With DFT-HSE06, we obtain for H_i in a-In-Si-Zn-O (In:Si:Zn = 3:1:2) (3-site average, 2 In around the site) (remark: a learned potential made the glass; not checked against measurements; in r2SCAN it would probably ionise first at some sites; a larger cell would probably lower r2SCAN's barrier at some sites) a smallest single-jump barrier for metal-bonded H to form a hydroxyl group, charge state -1 of 0.96 eV.

With DFT-HSE06, we obtain for O interstitial in amorphous In-Ga-O (In:Ga = 1:1) (site mean) (remark: a learned potential made the glass; not checked against measurements; it may sooner change its charge at some sites; a lower hop is often missed) a lowest single-hop barrier (charge -2, the spare oxide ion moves on) of 0.88 eV.

With HISS, we obtain for O interstitial in amorphous Ga-Zn-O (Ga:Zn = 1:5) (site mean) (remark: a learned potential made the glass; not checked against measurements; it may sooner change its charge at some sites; a lower hop is often missed) a lowest single-hop barrier (charge -2, the spare oxide ion moves on) of 0.91 eV.

With HSE06 (relaxed in HSE06), we obtain for an interstitial N2 molecule in amorphous In2O3 (mean over sites beside voids) (remark: a learned potential made the glass; not checked against measurements; a lower hop is often missed; one hop doesn't show how mobile it is; the sites that gave a value needn't be typical) a minimum activation energy for a single N₂ diffusion jump in the 0 charge state of 1.49 eV.

With HSE06 (relaxed in HSE06), we obtain for H interstitial in amorphous In-Hf-O (In:Hf = 5:1) (site mean) (remark: a learned potential made the glass; not checked against measurements; only 7 of 18 sites gave a value; in r2SCAN it would probably ionise first at some sites; a larger cell would probably lower r2SCAN's barrier at some sites) a smallest single-jump barrier for metal-bonded H to form a hydroxyl group, charge state -1 of 0.86 eV.

Calculations on Cl interstitial in amorphous Ga-Zn-O (Ga:Zn = 2:1) (site mean) with DD-PBE0 (remark: a learned potential made the glass; not checked against measurements; a lower hop is often missed; one hop doesn't show how mobile it is) yield a smallest single-hop migration energy barrier for Cl at charge -1 of 1.32 eV.

Calculations on H_i in a-In-Mg-Zn-O (In:Mg:Zn = 3:1:2) (site mean) with DFT-HSE06 (remark: a learned potential made the glass; not checked against measurements) yield a minimum single-hop proton migration barrier to another O, q = +1 of 0.53 eV.

Calculations on H interstitial in amorphous In-Ge-O (In:Ge = 5:1) (site mean) with HISS (remark: a learned potential made the glass; not checked against measurements; in r2SCAN it would probably ionise first at some sites) yield a lowest E_m for one H jump from metal to metal, charge -1 of 0.88 eV.

Calculations on Cl_i in a-In-Ga-Zn-O (In:Ga:Zn = 1:3:2) (site mean) with HISS (remark: a learned potential made the glass; not checked against measurements; a lower hop is often missed; one hop doesn't show how mobile it is) yield a smallest single-hop migration energy barrier for Cl at charge -1 of 1.38 eV.

Calculations on oxygen vacancy (V_O) in amorphous indium yttrium oxide with In:Y = 5:1 (site mean) with HISS (remark: a learned potential made the glass; not checked against measurements) yield a lowest vacancy hopping barrier for a single hop in the +2 charge state of 0.72 eV.

With HSE06 (relaxed in HSE06), we obtain for interstitial N₂ in amorphous In-Zn-O (In:Zn = 1:2) (mean across sites adjacent to voids) (remark: a learned potential made the glass; not checked against measurements; a lower hop is often missed; one hop doesn't show how mobile it is) a minimum activation energy for a single N₂ diffusion jump in the 0 charge state of 1.69 eV.

With DFT-HSE06, we obtain for interstitial hydrogen in amorphous indium–gallium–tin–zinc oxide, In:Ga:Sn:Zn = 2:1:1:2 (site mean) (remark: a learned potential made the glass; not checked against measurements; only 9 of 18 sites gave a value; in r2SCAN it would probably ionise first at some sites; a larger cell would probably lower r2SCAN's barrier at most sites) a smallest single-jump barrier for metal-bonded H to form a hydroxyl group, charge state -1 of 1.15 eV.

Calculations on H interstitial in amorphous In-Ti-O (In:Ti = 5:1) (site mean) with DFT-r2SCAN (remark: a learned potential made the glass; not checked against measurements) yield a minimum single-hop proton migration barrier to another O, q = +1 of 0.70 eV.

With DFT-HSE06, we obtain for an interstitial N2 molecule in amorphous In-Ga oxide (In:Ga = 1:5) (mean over sites beside voids) (remark: a learned potential made the glass; not checked against measurements; a lower hop is often missed; one hop doesn't show how mobile it is) a minimum activation energy for a single N₂ diffusion jump in the 0 charge state of 2.00 eV.

Calculations on an interstitial N₂ molecule in 3:1:2 amorphous In-Ga-Zn oxide (ratio In:Ga:Zn) (mean across sites adjacent to voids) with HISS (remark: a learned potential made the glass; not checked against measurements; a lower hop is often missed; one hop doesn't show how mobile it is) yield a minimum activation energy for a single N₂ diffusion jump in the 0 charge state of 1.64 eV.

With DFT-r2SCAN, we obtain for H_i in a-Ga-Sn-Zn-O (Ga:Sn:Zn = 1:2:4) (site mean) (remark: a learned potential made the glass; not checked against measurements) a minimum single-hop proton migration barrier to another O, q = +1 of 0.71 eV and a lowest E_m for one H jump from metal to metal, charge -1 of 0.77 eV.

With HISS, we obtain for Cl_i in low-density a-InGaZnO₄ (ρ = 5.24 g/cm³) (site mean) (remark: a learned potential made the glass; not checked against measurements; a lower hop is often missed; one hop doesn't show how mobile it is) a smallest single-hop migration energy barrier for Cl at charge -1 of 0.69 eV.

With HSE06 (relaxed in HSE06), we obtain for H_i in a-In-Sn-Zn-O (In:Sn:Zn = 1:1:1) (site mean) (remark: a learned potential made the glass; not checked against measurements; only 5 of 18 sites gave a value; a larger cell would probably lower r2SCAN's barrier at some sites) a smallest single-jump barrier for metal-bonded H to form a hydroxyl group, charge state -1 of 0.62 eV.

Calculations on an interstitial O2 molecule in amorphous Ga-Zn oxide (Ga:Zn = 1:2) (mean over sites beside voids) with HSE06 (relaxed in HSE06) (remark: a learned potential made the glass; not checked against measurements; it may sooner change its charge at most sites; a lower hop is often missed; one hop doesn't show how mobile it is; the sites that gave a value needn't be typical) yield a minimum activation energy for a single O₂ diffusion jump in the 0 charge state of 1.51 eV.

Calculations on one H atom captured in an O vacancy in a-InGaSnO_x (In:Ga:Sn = 1:1:1) (site mean) with DFT-r2SCAN (remark: a learned potential made the glass; not checked against measurements; in r2SCAN it would probably ionise first at some sites) yield a smallest single-jump barrier for metal-bonded H to form a hydroxyl group, charge state +1 of 1.21 eV.

Calculations on Cl_i in a-In-Ga-Zn-O (In:Ga:Zn = 2:2:1) (site mean) with DFT-HSE06 (remark: a learned potential made the glass; not checked against measurements; a lower hop is often missed; one hop doesn't show how mobile it is) yield a smallest single-hop migration energy barrier for Cl at charge -1 of 1.41 eV.

Calculations on oxygen vacancy in amorphous In–Sn–Zn–O (In:Sn:Zn = 3:1:2) (site mean) with DFT-r2SCAN (remark: a learned potential made the glass; not checked against measurements) yield a lowest vacancy hopping barrier for a single hop in the +2 charge state of 0.64 eV.

With DFT-HSE06, we obtain for interstitial N₂ in amorphous Ga-Zn-O (Ga:Zn = 5:1) (mean across sites adjacent to voids) (remark: a learned potential made the glass; not checked against measurements; a lower hop is often missed; one hop doesn't show how mobile it is) a minimum activation energy for a single N₂ diffusion jump in the 0 charge state of 1.82 eV.

Calculations on Cl on O's site in amorphous Ga-Zn oxide (Ga:Zn = 1:1) (mean over sites) with DFT-HSE06 (remark: a learned potential made the glass; not checked against measurements; a lower hop is often missed; one hop doesn't show how mobile it is) yield a smallest single-hop migration energy barrier for Cl at charge +1 of 1.60 eV.

Calculations on interstitial O in amorphous In-Ga-Zn oxide (In:Ga:Zn = 2:1:2) (mean over sites) with HSE06 (relaxed in HSE06) (remark: a learned potential made the glass; not checked against measurements; it may sooner change its charge at most sites; a lower hop is often missed) yield a lowest single-hop barrier (charge 0, the O-O bond passes to another pair of O) of 1.44 eV.

With HSE06 (relaxed in HSE06), we obtain for an O vacancy in amorphous In-W oxide (In:W = 5:1) (mean over sites) (remark: a learned potential made the glass; not checked against measurements) a lowest vacancy hopping barrier for a single hop in the +2 charge state of 0.63 eV.

With DFT-HSE06, we obtain for oxygen vacancy (V_O) in a-SnO₂ (mean value for 3 oxygen sites, each 2-fold coordinated by tin) (remark: a learned potential made the glass; not checked against measurements) a lowest vacancy hopping barrier for a single hop in the +2 charge state of 1.11 eV.